Calculated properties

When S-doped 4H-SiC (P6₃mc, 3.0×10²¹ cm⁻³, 6.25% of C sites substituted) (periodically repeated neutral dopants, h site coordinated by 4 Si, r2SCAN lattice constants of the pristine host, site symmetry 3m, no SOC) is calculated with LAK on r2SCAN geometries (remark: not checked against measurements), the calculated Eg (undoped host) is 3.008 eV.

We ran r2SCAN+rVV10 on a metal–ferroelectric–metal stack (P4mm PbZr₀.₅Ti₀.₅O₃ (001) film, TiC (001) electrodes, short-circuited) (17 cation planes thick, ending in PbO, ordered alloy, rock-salt TiC strained to fit the film, abrupt single-domain model, planes counted from the interface that the polarization points away from) (remark: not checked against measurements; the electrode is strained by up to 7.7%) and found that its Fermi-level density of states of cation layer 7 is 3.7e-07 per eV per cation, its Fermi-level density of states of cation layer 8 is 1.6e-07 per eV per cation, its Fermi-level density of states of cation layer 9 is 1.5e-06 per eV per cation, its Fermi-level density of states of cation layer 10 is 2.3e-06 per eV per cation, its Fermi-level density of states of cation layer 11 is 2.4e-05 per eV per cation and its Fermi-level density of states of cation layer 12 is 0.00012 per eV per cation.

When Ta on Hf's site next to Zr on Hf's site in monoclinic HfO2 (space group P21/c) (charge 0, spin 1/2, about C1 symmetry, nucleus: Zr with 7 O at 2.04 to 2.28 Å, part of the defect, 3.4 Å from the atom with the most spin) is calculated with DD-PBE0 on HSE06 geometries (remark: hardly checked against measurements for such a metal; the isotropic part is numerically unsure by about 3 MHz; the isotropic part lacks core polarization), the isotropic ⁹¹Zr HFCC is 4.05 MHz.

When a surface Rh atom (bonded to 9 Rh, and to C of the adsorbate; 0.2 Å above the adsorbate-free surface's top heavy atom; one of 3 alike) beside intact adsorbed Co(CO)3(NO) on bare (111)-oriented rhodium surface (adsorption density 1.01 nm⁻²) is calculated with r2SCAN ΔSCF on r2SCAN+rVV10 geometries (remark: its lab check passed, but had no case like this; at best metastable, as a reacted form is lower), the Rh 3d5/2 binding energy (referenced to the Fermi level, calibrated to one measured line) is 307.45 eV, the Rh 3d5/2 CLS relative to the substrate component is 0.24 eV, the initial-state component of the Rh 3d5/2 binding energy shift with respect to the substrate line is -0.06 eV and the final-state contribution to the Rh 3d5/2 core-level shift relative to the substrate peak is 0.30 eV.

When an O atom (bonded to 2 In and 1 Ga at 1.84 to 2.20 Å) in amorphous InGaZnO_x (In/Ga/Zn molar ratio 3/2/1) (pristine, quenched model 3) is calculated with HSE06 on r2SCAN geometries (remark: such values missed their lab check; a learned potential made the glass), the ¹⁷O quadrupole coupling C_Q (eQV_zz/h) is 5.97 MHz.

We ran r2SCAN ΔSCF on r2SCAN+rVV10 geometries on an O atom (in C2H6InO3; bonded to H and O; donating an H bond to O) of the adsorbed product of the step O-InMe2* + O3 → O-InMe(CH2-OOOH)* (earlier: InMe3 binds at O-H and loses Me as CH4) on surface-hydroxylated bixbyite-structured In₂O₃(111) bearing 3.4 bridge-bonded OH per nm² (adsorption density 0.56 nm⁻²) (remark: not checked against measurements; the product may have lower forms) and found that its O 1s core-level shift in the initial-state approximation (referenced to O bonded to O in gas-phase O₃) is -1.48 eV.

When a Zn atom (with a share of the trapped electrons; neighbours O at 1.91, 2.03, 2.18 and 2.34 Å; nearest metal Zn at 2.44 Å; 2.59 Å from the defect) at interstitial H (charge -1; as a hydroxyl; nearest metals Zn at 2.6 Å, In at 2.6 Å, In at 2.9 Å, In at 2.9 Å and In at 3.0 Å) in amorphous InGaZnO_x (In/Ga/Zn molar ratio 2/1/2) is calculated with HSE06 on r2SCAN geometries (remark: such values missed their lab check; a learned potential made the glass; it may ionize in a larger cell; metals trap two of the electrons, and in HSE06 such forms are almost never as stable as charge +1; the sign means little, as η is near 1), the C_Q(⁶⁷Zn) is 20.1 MHz and the ηQ is 0.96.

When the gas-phase dissociative ionization e⁻ + AlMe2(OSiMe3) → AlMe(OSiMe3) + CH3⁺ + 2 e⁻ is calculated with CCSD(T)//ωB97X-D3(BJ) (remark: not checked against measurements), the thermochemical onset at 0 K is 13.35 eV.